Calculated properties

When trigonal ordered WS1.75Te0.25 (space group P3m1, #156) (uniaxially strained by -3% along [11-20]) is calculated with PBE+D3(BJ), the effective mass of electrons is 0.65 m0.
We ran GGA-PBEsol on a two-dimensional structure of molybdenum diselenide (MoSe2) (fixed MoS2 cell) and found that its effective mass of electrons is 0.53 m0.